{"formula": "monoclinic ZrO2", "sg": "P2_1/c", "case": "carbon-germanium pair (C(O)–Ge(Zr)), charge -1, spin 1/2, on the O site with 4 Zr at a mean 2.21 Å, about C1 symmetry, nucleus: O with 3 Zr at 2.08 to 2.15 Å, 2.61 Å from the atom with the most spin", "xc": "HSE06", "remark": "this charge is never the stable one", "net p spin on the atom (in its PAW sphere) [electrons]": 0.054}
{"formula": "HfO2", "sg": "Pca21", "case": "N on O's site next to Zr on Hf's site, charge 0, spin 1/2, on the O site with 3 Hf at a mean 2.10 Å, about C1 symmetry, nucleus: N with 2 Hf at 2.10 to 2.18 Å and 1 Zr at 2.19 Å, part of the defect and with the most spin", "xc": "HSE06", "remark": "the electron may be partly the host's own", "net p spin on the atom (in its PAW sphere) [electrons]": 0.522}
{"formula": "AlN", "case": "aluminum-site strontium (Sr(Al)), charge +1, spin 1, about Cs symmetry, nucleus: N with 3 Al at 1.90 to 1.94 Å and 1 Sr at 2.30 Å, with the most spin, mean of 2 alike", "xc": "HSE06", "net p spin on the atom (in its PAW sphere) [electrons]": 0.504}
{"formula": "α-Al2O3", "case": "magnesium-zinc pair (Mg(Al)–Zn(Al)), charge +1, spin 3/2, about C1 symmetry, nucleus: O with 2 Al at 1.85 to 1.93 Å, 1 Mg at 1.95 Å and 1 Zn at 1.98 Å, 4.2 Å from the atom with the most spin", "xc": "HSE06", "net p spin on the atom (in its PAW sphere) [electrons]": 0.296}